Simulation summary

gaseous BMe2(hfac), name: (hexafluoroacetylacetonato)dimethylborane by ωB97X-D3(BJ) → Hirshfeld charge on the B atom 0.15 e, Hirshfeld charge on each methyl ligand -0.11 e, Hirshfeld charge on the hexafluoroacetylacetonato ligand 0.05 e
amorphous HfO₂ with a surface OH density of 6.7 nm⁻², C atom (bonded to 2 H and 2 C; one of 2 alike) of intact adsorbed BuNH2, coverage 0.84 per nm² by HSE06 ΔSCF on r2SCAN+rVV10 geometries (remark: not checked against measurements; one small patch, and a learned potential made the glass) → core-level C 1s binding-energy shift (relative to C bonded to 2 H and 2 C in gaseous BuNH2, a mean over 2 such atoms) -0.83 eV
GaAs (gallium arsenide), substitutional rhodium impurity at the gallium site, net spin 0 μB at charge +2 and 1 μB at charge +1 by HISS + one-dimensional multiphonon theory with HSE06 coupling (remark: one charge would lose its carrier to a band; such values missed their lab check badly, and real capture can be far faster) → direct multiphonon capture cross-section at 300 K (hole capture at charge +1) 9.2e-17 cm²
AlI adsorbate on the IrAl(110) slab with mixed Al–Ir termination and a pre-existing Cl adlayer of 7.8 atoms/nm², 1.02 nm² cell by RPBE//rev-vdW-DF2 (remark: the same calculation in rev-vdW-DF2 missed its lab check on clean surfaces; the layer rearranges into a higher form than its reference, and a lower one may exist) → adsorption energy (negative if bound) -2.51 eV, change in adsorption energy from the clean surface (positive if weaker) 0.49 eV
P-4m2 InAlP₂ doped with 3.4×10^20 cm^-3 S on P sites (1.56% substitution), ordered alloy, periodic array of neutral dopants, at the undoped r2SCAN lattice, no spin-orbit coupling by LAK on r2SCAN geometries (remark: the same calculation in HSE06 missed its lab check) → theoretical change in the band gap (undoped host with as many electrons in jellium) 0.001 eV
alpha-alumina, substitutional molybdenum impurity at the aluminum site, charge +2, spin 1/2, about C1 symmetry, nucleus: Al with 6 O at 1.84 to 1.96 Å, 3.32 Å from the atom with the most spin by DFT-HSE06 (remark: the isotropic part lacks core polarization) → principal ²⁷Al hyperfine value (smallest in size) 13.8 MHz, principal ²⁷Al hyperfine value (middle in size) 14.1 MHz, principal ²⁷Al hyperfine value (largest in size) 18.7 MHz
zinc-blende SiGe [F-43m], Ag on Si's site, an ordered alloy, net spin 2 μB at charge +1 and 1 μB at charge 0 by HISS (remark: the spin is unsure; such barriers missed their lab check, and real ones can be far lower) → Marcus capture barrier (hole capture at charge 0) 0.12 eV
the reaction SiCl4* → SiCl3* + Cl* on Si-terminated TaSi2(10-12) precovered with 17.7 Ta per nm², 1.53 nm² cell by harmonic transition-state theory on RPBE//rev-vdW-DF2 (remark: the layer has a lower arrangement that the search missed; the surface itself rearranges; the path may rise further; only an estimate, as no saddle converged; may be too fast, as any rise to the separated fragments isn't counted; further bonds break past the saddle) → log10 of the reaction probability per collision from the gas (300 °C) -4.9
gas-phase dissociative ionization e⁻ + Zr(allyl)Cl3 → Zr(allyl)Cl2⁺ + Cl + 2 e⁻ by CCSD(T)//ωB97X-D3(BJ) (remark: not checked against measurements) → thermochemical threshold energy at 0 K 11.36 eV
a-InGaO (In:Ga = 3:1), O atom (neighbours In at 2.02 Å (which has 4 O), In at 2.10 Å (5 O), In at 2.12 Å (6 O); 3.16 Å from the defect) at an O vacancy (charge +2; the missing O was bonded to 2 In and 1 Ga; nearest metals Ga at 2.1 Å, In at 2.5 Å, In at 2.7 Å, In at 3.1 Å and In at 3.2 Å) by r2SCAN with a full core hole (remark: such values missed their lab check; a learned potential made the glass) → shift of the onset of the O K-edge absorption (relative to the same atom without the defect) -0.66 eV, shift of the centroid of the O K-edge absorption (relative to the same atom without the defect) 0.11 eV
C (carbon) [Fd-3m, cubic], complex of silicon at a substitutional site and beryllium at a substitutional site, charge -1, spin 1/2, about C3v symmetry, nucleus: C with 3 C at 1.52 Å and 1 Si at 1.75 Å, 1.75 Å from the atom with the most spin, mean of 3 alike by DD-PBE0 on HSE06 geometries → isotropic ¹³C hyperfine coupling a 9.39 MHz, axial ¹³C hyperfine coupling b (A∥ = a + 2b) 2.23 MHz, net spin on the atom (in its Voronoi cell) 0.018 electrons
polar orthorhombic (Pca21) Hf0.75Zr0.25O2 with Mg on 6.25% of the cation sites and compensating vacancies on 3.12% of the O sites, stress-free, one quasi-random Hf23Zr7Mg2O62 cell, uniform polarization reversal with the polar and spacer layers swapping roles by HSE06 on r2SCAN+rVV10 geometries (remark: not checked against measurements) → switching barrier 57.2 meV per formula unit
wurtzite AlN [P63mc], Sc on Al's site next to Y on Al's site, charge -1, spin 1/2, about C1 symmetry, nucleus: Al with 4 N at 1.85 to 1.90 Å, 3.16 Å from the atom with the most spin by r2SCAN on HSE06 geometries → quadrupole coupling eQVzz/h of ²⁷Al -2.82 MHz, net spin on the atom (in its Voronoi cell) 0.006 electrons
alpha-quartz silica [P3₂21, trigonal], complex of hydrogen in an interstitial position and a substitutional aluminum impurity at the silicon site, net spin 1 μB at charge +1 and 0 μB at charge 0 by DD-r2SCAN (remark: such barriers missed their lab check, and real ones can be far lower) → Marcus capture barrier (hole capture at charge 0) 0.01 eV
(2×1) phase of H-covered Ge(001), reaction Ge2H6(g) + H* → GeH3* + GeH4(g) (exchange with a surface group; the molecule's Ge atom gives one of its own H atoms to the leaving group, and takes the surface's) at a surface Sn atom next to Ge, 2.56 nm² cell by r2SCAN+rVV10 → Ge-Sn distance at the transition state (a bond that the reaction forms) 4.58 Å, Ge-H distance at the transition state (a bond that the reaction forms, shorter of two) 2.08 Å, Ge-H distance at the transition state (a bond that the reaction forms, longer of two) 3.19 Å, Ge-Ge distance at the transition state (a bond that the reaction breaks) 2.67 Å, Ge-H distance at the transition state (a bond that the reaction breaks) 1.58 Å, Sn-H distance at the transition state (a bond that the reaction breaks) 1.72 Å
Mg,Ta-codoped polar orthorhombic HfO₂ (Pca2₁) with 3.12% Mg and 6.25% Ta on the cation sites, stress-free, one quasi-random Hf29Ta2MgO64 cell, lowest unconstrained path found for polarization reversal in 32 formula units by DFT-PBEsol (remark: not checked against measurements) → switching barrier 54.9 meV per formula unit